Calculated properties

## Sc$_2$Te$_4$V [Cm, no. 8]
r²SCAN+rVV10 results
rms displacement at 298 K (Te, a): 0.094 Å
rms displacement at 298 K (Te, b): 0.092 Å
rms displacement at 298 K (Te, c): 0.091 Å

## NiO$_6$Ta$_2$ [P4$_2$/mnm, no. 136]
r²SCAN+U results
rms displacement at 298 K (Ni, c): 0.061 Å
rms displacement at 298 K (Ni, perpendicular to c): 0.069 Å
rms displacement at 298 K (Ta, c): 0.065 Å
rms displacement at 298 K (Ta, perpendicular to c): 0.083 Å
rms displacement at 298 K (O, c): 0.069 Å
rms displacement at 298 K (O, perpendicular to c): 0.076 Å

## Ru [P63/mmc]
r²SCAN results
rms displacement at 298 K (Ru, c): 0.056 Å
rms displacement at 298 K (Ru, perpendicular to c): 0.055 Å

## BaF$_6$Sn [R$\bar{3}$, no. 148]
r²SCAN results
rms displacement at 298 K (Ba, c): 0.098 Å
rms displacement at 298 K (Ba, perpendicular to c): 0.100 Å
rms displacement at 298 K (Sn, c): 0.084 Å
rms displacement at 298 K (Sn, perpendicular to c): 0.090 Å
rms displacement at 298 K (F, c): 0.128 Å
rms displacement at 298 K (F, perpendicular to c): 0.124 Å

## P$_3$Sn [R$\bar{3}$m, no. 166]
r²SCAN results
rms displacement at 298 K (Sn, c): 0.100 Å
rms displacement at 298 K (Sn, perpendicular to c): 0.091 Å
rms displacement at 298 K (P, c): 0.108 Å
rms displacement at 298 K (P, perpendicular to c): 0.088 Å

## Ba$_2$MnTe$_3$ [Pnma, no. 62]
r²SCAN+rVV10 results
rms displacement at 298 K (Ba, a): 0.122 Å
rms displacement at 298 K (Ba, b): 0.110 Å
rms displacement at 298 K (Ba, c): 0.119 Å
rms displacement at 298 K (Mn, a): 0.119 Å
rms displacement at 298 K (Mn, b): 0.114 Å
rms displacement at 298 K (Mn, c): 0.120 Å

## Ca$_5$In$_2$Sb$_6$ [Pbam, no. 55]
r²SCAN+rVV10 results
rms displacement at 298 K (Ca, a): 0.112 Å
rms displacement at 298 K (Ca, b): 0.113 Å
rms displacement at 298 K (Ca, c): 0.123 Å
rms displacement at 298 K (In, a): 0.118 Å
rms displacement at 298 K (In, b): 0.116 Å
rms displacement at 298 K (In, c): 0.109 Å

## GeO$_3$Sr [P2$_1$2$_1$2$_1$, no. 19]
r²SCAN results
rms displacement at 298 K (O, a): 0.104 Å
rms displacement at 298 K (O, b): 0.110 Å
rms displacement at 298 K (O, c): 0.109 Å

## NaNd$_2$O$_6$Ru [P2$_1$/c, no. 14]
r²SCAN results
rms displacement at 298 K (Ru, a): 0.061 Å
rms displacement at 298 K (Ru, b): 0.059 Å
rms displacement at 298 K (Ru, c): 0.060 Å
rms displacement at 298 K (O, a): 0.086 Å
rms displacement at 298 K (O, b): 0.082 Å
rms displacement at 298 K (O, c): 0.088 Å

## AlCuSeTe [I2$_1$2$_1$2$_1$, no. 24]
r²SCAN results
rms displacement at 298 K (Cu, a): 0.134 Å
rms displacement at 298 K (Cu, b): 0.135 Å
rms displacement at 298 K (Cu, c): 0.129 Å
rms displacement at 298 K (Al, a): 0.104 Å
rms displacement at 298 K (Al, b): 0.100 Å
rms displacement at 298 K (Al, c): 0.100 Å

## AlF$_6$FrNi [Imma, no. 74]
r²SCAN+U results
rms displacement at 298 K (Al, a): 0.068 Å
rms displacement at 298 K (Al, b): 0.079 Å
rms displacement at 298 K (Al, c): 0.076 Å
rms displacement at 298 K (F, a): 0.108 Å
rms displacement at 298 K (F, b): 0.110 Å
rms displacement at 298 K (F, c): 0.110 Å

## ErRhSn [P$\bar{6}$2m, no. 189]
r²SCAN results
rms displacement at 298 K (Er, c): 0.081 Å
rms displacement at 298 K (Er, perpendicular to c): 0.087 Å
rms displacement at 298 K (Rh, c): 0.101 Å
rms displacement at 298 K (Rh, perpendicular to c): 0.082 Å
rms displacement at 298 K (Sn, c): 0.088 Å
rms displacement at 298 K (Sn, perpendicular to c): 0.081 Å

## MgO$_4$W [C2/c, no. 15]
r²SCAN+rVV10 results
rms displacement at 298 K (Mg, a): 0.074 Å
rms displacement at 298 K (Mg, b): 0.109 Å
rms displacement at 298 K (Mg, c): 0.075 Å
rms displacement at 298 K (W, a): 0.066 Å
rms displacement at 298 K (W, b): 0.074 Å
rms displacement at 298 K (W, c): 0.059 Å

## Sr4CrMoO8 [C2/m]
r²SCAN+U results
rms displacement at 298 K (Mo, a): 0.051 Å
rms displacement at 298 K (Mo, b): 0.059 Å
rms displacement at 298 K (Mo, c): 0.051 Å
rms displacement at 298 K (O, a): 0.088 Å
rms displacement at 298 K (O, b): 0.083 Å
rms displacement at 298 K (O, c): 0.088 Å

## BaMg$_3$O$_{14}$P$_4$ [P2$_1$/c, no. 14]
r²SCAN results
rms displacement at 298 K (Ba, a): 0.078 Å
rms displacement at 298 K (Ba, b): 0.098 Å
rms displacement at 298 K (Ba, c): 0.079 Å
rms displacement at 298 K (Mg, a): 0.077 Å
rms displacement at 298 K (Mg, b): 0.082 Å
rms displacement at 298 K (Mg, c): 0.077 Å

## Sr3BiN [P63/mmc]
r²SCAN+rVV10 results
rms displacement at 298 K (Sr, c): 0.130 Å
rms displacement at 298 K (Sr, perpendicular to c): 0.109 Å
rms displacement at 298 K (Bi, c): 0.136 Å
rms displacement at 298 K (Bi, perpendicular to c): 0.106 Å
rms displacement at 298 K (N, c): 0.108 Å
rms displacement at 298 K (N, perpendicular to c): 0.103 Å

## CaLi$_4$O$_8$Si$_2$Sr [Pbcm, no. 57]
r²SCAN results
rms displacement at 298 K (O, a): 0.079 Å
rms displacement at 298 K (O, b): 0.083 Å
rms displacement at 298 K (O, c): 0.084 Å

## GeLa [Cmcm, no. 63]
r²SCAN results
rms displacement at 298 K (La, a): 0.087 Å
rms displacement at 298 K (La, b): 0.088 Å
rms displacement at 298 K (La, c): 0.086 Å
rms displacement at 298 K (Ge, a): 0.087 Å
rms displacement at 298 K (Ge, b): 0.113 Å
rms displacement at 298 K (Ge, c): 0.087 Å

## alpha-MnNaO$_2$ [C2/m, no. 12]
r²SCAN+U results
rms displacement at 298 K (O, a): 0.089 Å
rms displacement at 298 K (O, b): 0.066 Å
rms displacement at 298 K (O, c): 0.087 Å

## S$_2$Ta$_3$ [Aem2, no. 39]
r²SCAN results
rms displacement at 298 K (Ta, a): 0.055 Å
rms displacement at 298 K (Ta, b): 0.058 Å
rms displacement at 298 K (Ta, c): 0.058 Å
rms displacement at 298 K (S, a): 0.066 Å
rms displacement at 298 K (S, b): 0.069 Å
rms displacement at 298 K (S, c): 0.069 Å

## Ga$_3$Ge$_2$O$_{14}$SbSr$_3$ [P321, no. 150]
r²SCAN results
rms displacement at 298 K (Sr, c): 0.085 Å
rms displacement at 298 K (Sr, perpendicular to c): 0.088 Å
rms displacement at 298 K (Ga, c): 0.070 Å
rms displacement at 298 K (Ga, perpendicular to c): 0.077 Å
rms displacement at 298 K (Ge, c): 0.072 Å
rms displacement at 298 K (Ge, perpendicular to c): 0.075 Å

## SbSr [P$\bar{6}$2m, no. 189]
r²SCAN+rVV10 results
rms displacement at 298 K (Sr, c): 0.109 Å
rms displacement at 298 K (Sr, perpendicular to c): 0.107 Å
rms displacement at 298 K (Sb, c): 0.102 Å
rms displacement at 298 K (Sb, perpendicular to c): 0.108 Å

## CoMg$_{14}$O$_{16}$V [P4/mmm, no. 123]
r²SCAN+U results
rms displacement at 298 K (Mg, c): 0.064 Å
rms displacement at 298 K (Mg, perpendicular to c): 0.063 Å
rms displacement at 298 K (Co, c): 0.059 Å
rms displacement at 298 K (Co, perpendicular to c): 0.060 Å
rms displacement at 298 K (V, c): 0.051 Å
rms displacement at 298 K (V, perpendicular to c): 0.053 Å

## Al$_3$CrS$_6$ [R3, no. 146]
r²SCAN results
rms displacement at 298 K (Al, c): 0.086 Å
rms displacement at 298 K (Al, perpendicular to c): 0.082 Å
rms displacement at 298 K (Cr, c): 0.079 Å
rms displacement at 298 K (Cr, perpendicular to c): 0.068 Å
rms displacement at 298 K (S, c): 0.082 Å
rms displacement at 298 K (S, perpendicular to c): 0.074 Å

## HfMgO$_4$Zn [Imma, no. 74]
r²SCAN results
rms displacement at 298 K (Mg, a): 0.072 Å
rms displacement at 298 K (Mg, b): 0.076 Å
rms displacement at 298 K (Mg, c): 0.075 Å
rms displacement at 298 K (Zn, a): 0.077 Å
rms displacement at 298 K (Zn, b): 0.074 Å
rms displacement at 298 K (Zn, c): 0.076 Å

## Sr3CoScO6 [R-3c]
r²SCAN+U results
rms displacement at 298 K (O, c): 0.070 Å
rms displacement at 298 K (O, perpendicular to c): 0.077 Å

## CsDySe$_3$Zn [Cmcm, no. 63]
r²SCAN+rVV10 results
rms displacement at 298 K (Zn, a): 0.113 Å
rms displacement at 298 K (Zn, b): 0.131 Å
rms displacement at 298 K (Zn, c): 0.100 Å
rms displacement at 298 K (Se, a): 0.099 Å
rms displacement at 298 K (Se, b): 0.109 Å
rms displacement at 298 K (Se, c): 0.100 Å

## F$_2$In [C2/m, no. 12]
r²SCAN results
rms displacement at 298 K (In, a): 0.135 Å
rms displacement at 298 K (In, b): 0.104 Å
rms displacement at 298 K (In, c): 0.136 Å
rms displacement at 298 K (F, a): 0.131 Å
rms displacement at 298 K (F, b): 0.127 Å
rms displacement at 298 K (F, c): 0.121 Å

## F$_4$FeZn [Cmmm, no. 65]
r²SCAN+U results
rms displacement at 298 K (F, a): 0.113 Å
rms displacement at 298 K (F, b): 0.122 Å
rms displacement at 298 K (F, c): 0.096 Å

## LiNa$_3$O$_6$TeZn [C2, no. 5]
r²SCAN results
rms displacement at 298 K (Na, a): 0.110 Å
rms displacement at 298 K (Na, b): 0.097 Å
rms displacement at 298 K (Na, c): 0.102 Å
rms displacement at 298 K (Li, a): 0.118 Å
rms displacement at 298 K (Li, b): 0.115 Å
rms displacement at 298 K (Li, c): 0.125 Å

## CrF$_8$In$_2$Ti [P$\bar{1}$, no. 2]
r²SCAN+U+rVV10 results
rms displacement at 298 K (In, a): 0.129 Å
rms displacement at 298 K (In, b): 0.160 Å
rms displacement at 298 K (In, c): 0.176 Å
rms displacement at 298 K (Cr, a): 0.076 Å
rms displacement at 298 K (Cr, b): 0.108 Å
rms displacement at 298 K (Cr, c): 0.078 Å

## Ba$_2$O$_3$Sr [P$\bar{3}$m1, no. 164]
r²SCAN results
rms displacement at 298 K (Ba, c): 0.094 Å
rms displacement at 298 K (Ba, perpendicular to c): 0.091 Å
rms displacement at 298 K (Sr, c): 0.084 Å
rms displacement at 298 K (Sr, perpendicular to c): 0.090 Å
rms displacement at 298 K (O, c): 0.106 Å
rms displacement at 298 K (O, perpendicular to c): 0.106 Å